Simulation summary

AlOs [Pm$\bar{3}$m], vacancy-mediated migration of Sb, Os-site substitutional–vacancy pair, vacancy also on the Os site by PBEsol on r²SCAN geometries (remark: the same calculation in r2SCAN missed its lab check; an upper bound) => activation energy of diffusion at a fixed vacancy concentration 2.95 eV
Ir at the Σ3 (112)[1-10] symmetric tilt grain boundary in bcc Mo, one solute atom per 0.73 nm² by RPBE (remark: the same calculation in r2SCAN missed its lab check) => lowest segregation energy, referenced to a substitutional site in bulk Mo (negative values favour segregation) -0.54 eV
CH4 adsorbed on bare Cu(110), coverage 0.93 per nm², intact by r²SCAN+rVV10 => closest bonding distance of adsorbate C to surface Cu 2.78 Å, largest change in C-H bond length on adsorption 0.008 Å
HfZrO4 [Pc], Rh on Hf's site, net spin 0 μB at charge -1 and 1 μB at charge -2 by r2SCAN (remark: the host also self-traps holes; such energies were too low in their lab check) => vertical optical emission energy, defect to valence band, charge -2 before capture 1.60 eV, vertical hole photoionization energy of the defect in charge state -1 4.18 eV